{"compound": "monoclinic CaLaAgTe₃", "space_group": "P2₁/m", "method": "r²SCAN+rVV10 shifted to the HSE06 gap", "calculated optical absorption onset relative to E_g [eV]": 0.38, "photon energy at which the direct absorption coefficient reaches 10 μm⁻¹ [eV]": 2.52, "direct absorption coefficient at 589 nm [per μm]": 3.2, "ideal solar cell efficiency for a 0.5 μm thick absorber with direct absorption only [%]": 22.2}
{"compound": "tetragonal TlAlPo₂", "space_group": "I4/mcm", "method": "r²SCAN shifted to the HSE06 gap + SOC", "calculated optical absorption onset relative to E_g [eV]": 0.45, "photon energy at which the direct absorption coefficient reaches 10 μm⁻¹ [eV]": 1.23, "direct absorption coefficient at 589 nm [per μm]": 36, "ideal solar cell efficiency for a 0.5 μm thick absorber with direct absorption only [%]": 0.5}
{"compound": "monoclinic SrNiF₄", "space_group": "P2₁/c", "method": "r²SCAN+U", "cell volume per atom [Å^3/atom]": 13.6}
{"compound": "monoclinic La₂Y₃Ga₄", "space_group": "P2₁/c", "method": "DFT-r2SCAN", "ΔE_f [eV per atom]": -0.69}
{"compound": "La3Sb2Se", "space_group": "P-3m1", "method": "r²SCAN+rVV10", "second-order elastic constant C11 [GPa]": 107, "second-order elastic constant C12 [GPa]": 32.9, "second-order elastic constant C13 [GPa]": 47.8, "second-order elastic constant C33 [GPa]": 89.5, "second-order elastic constant C44 [GPa]": 53.0, "second-order elastic constant C14 [GPa]": 21.1}
{"compound": "cubic K₄Cu₃CdF₁₂", "space_group": "Im3̄m", "method": "r²SCAN+U", "E_hull [meV atom⁻¹]": 30, "ρ_calc [g/cm3]": 4.10}
{"compound": "monoclinic FrCl₄F", "space_group": "C2/m", "method": "r²SCAN+rVV10", "splitting of the top two valence bands [eV]": 0.00}
{"compound": "Ba2Mg3AlGe4", "space_group": "P-4m2", "method": "DFT-r2SCAN", "plasma energy [eV]": 4.46, "v_F,rms [×10⁵ m/s]": 10.2, "resistivity–mean free path product (ρλ) [×10⁻¹⁶ Ω m²]": 28.6, "smallest principal plasma frequency [eV]": 0.83, "ω_p,max [eV]": 5.43, "ρλ product along the best axis [×10⁻¹⁶ Ω m²]": 19.7}